## rhombohedral S8 Ti3 Zr1 in R3̄m, no. 166, at 1.5 GPa
r2SCAN results
remark: doubtful
lowest optical phonon frequency at Γ (imaginary shown as negative): -86.45 cm⁻¹

## LiZrSe2 in P-3m1, -1.5% uniaxial strain along [0001]
HSE06 results
mean density of states in a window of roughly ±0.2 eV centred on EF: 0.350 states/eV per atom
average band velocity magnitude at EF: 5.993 10⁵ m/s
ΔE vs. the undeformed cell: 1.260 meV per atom
uniaxial stress σ (positive in tension): -1.384 GPa

## tetragonal Ge2 Ti2 V1 Zr1 in P4̄m2, no. 115, -0.5% biaxial strain in the (001) plane
SG4 results
mean density of states in a window of roughly ±0.2 eV centred on EF: 0.852 states/eV per atom
ΔE vs. the undeformed cell: 0.721 meV per atom
average of the two in-plane principal stresses (tension taken as positive): -1.312 GPa

## tetragonal Ge2 Ni2 Pd1 Rh1 in P4mm, no. 99
HSE06 results
enthalpy of formation: -0.6 eV per atom

## monoclinic Br1 I3 Sn1 in P2₁, no. 4, at 2 GPa
EV93 results
calculated bandgap: 1.4 eV

## monoclinic Ga2 Na2 S3 Se1 in C2, no. 5
PBEsol results
polycrystalline shear wave velocity: 1.818 km s⁻¹
θD^el: 213.2 K

## tetragonal Co2 Si2 Sr1 in I4/mmm, no. 139, on the lattice of SrCo2Ge2
r2SCAN results
average nearest-neighbor distance: 2.467 Å
average nearest-neighbor distance at the 4-coordinate Si site: 2.265 Å

## orthorhombic Ba1 In1 Pt1 Sn2 in Imm2, no. 44, -1.6% biaxial strain in the (001) plane
PBEsol results
mean density of states in a window of roughly ±0.2 eV centred on EF: 0.389 states/eV per atom
ΔE vs. the undeformed cell: 3.958 meV per atom
average of the two in-plane principal stresses (tension taken as positive): -1.484 GPa

## tetragonal Mg1 N1 Sc1 Zr2 in P4/mmm, no. 123, +1.6% biaxial strain in the (001) plane
PBEsol results
mean atomic volume: 18 Å³ per atom

## tetragonal Ag1 Ga1 V1 in P4/nmm, no. 129
PBEsol results
(ρλ)_ab: 9.471 10⁻¹⁶ Ω m²
product of resistivity and electron mean free path along the c direction: 102.9 10⁻¹⁶ Ω m²
Poisson's ratio (Voigt–Reuss–Hill average): 0.317
polycrystalline longitudinal sound velocity: 5.000 km s⁻¹
polycrystalline shear wave velocity: 2.591 km s⁻¹
θD^el: 351.7 K

## monoclinic Pb1 Si1 Sn1 Sr2 in Pm, no. 6
PBEsol results
lowest optical phonon frequency at Γ (imaginary shown as negative): 49.96 cm⁻¹

## monoclinic Cl2 Hg1 Mn1 in C2/m, no. 12, +2.4% biaxial strain in the (010) plane
r2SCAN results
mean atomic volume: 28 Å³ per atom

## tetragonal Bi2 O1 Sr4 in I4/mmm, no. 139
r2SCAN results
maximum zone-centre vibrational frequency of the computational cell: 278.4 cm⁻¹

## monoclinic As1 Bi1 La3 Sb1 in C2/c, no. 15
WC results
enthalpy of formation: -1.3 eV per atom

## rhombohedral As1 Ga2 In3 Sb4 in R3m, no. 160, -1.5% uniaxial strain along [0001]
SOGGA results
lowest optical phonon frequency at Γ (imaginary shown as negative): 25.32 cm⁻¹

## tetragonal Fr2 H4 Mg1 in I4/mmm, no. 139
r2SCAN results
length of lattice vector a: 4.349 Å
c-axis lattice parameter: 15.23 Å
volumetric mass density: 5.470 g/cc
average nearest-neighbor distance: 2.329 Å